Formula & Symmetry & Case & Theory & Cell volume per atom [Å³ per atom] \\
\hline
Ca2HgO3 & P-3m1 & - & DFT (PBEsol) & 13.8 \\
Ru2Al3 & I4/mmm & -1.5% uniaxial strain along [100] & r2SCAN meta-GGA & 13.4 \\
TiWNi2Al4 & Pmm2 & - & r²SCAN-L & 13.8 \\
HfZr2Pt4As4 & Pm & - & SevenNet-l3i5 (machine-learned potential) & 18.5 \\